r2SCAN+rVV10//rev-vdW-DF2 predicts that the reaction HCOOH* → COOH* + H* on Mo(110) precovered with 5.3 Cl per nm² (1.12 nm² cell) (remark: not checked against measurements; the layer rearranges into a higher form than its reference, and a lower one may exist) has an energy of reaction with all species adsorbed separately of -0.71 eV.
r2SCAN+rVV10 predicts that the reaction [C2H5O]* + Ru(chd)(CO)3 → [C2H5O]Ru(chd)(CO)2* + CO (Ru(chd)(CO)3 = tricarbonyl(1,3-cyclohexadiene)ruthenium) at a full inhibitor layer of ethanol (bound by EtOH → C2H5O* + ½ H2; 5.7 per nm²) on bare Ru(0001) (1.57 nm² cell) (remark: not checked against measurements; a spectator ligand has slipped on or left its metal) has a reaction energy from the separated reactants to the adsorbed products of -0.85 eV and a reaction energy between isolated reactants and isolated products of 0.83 eV.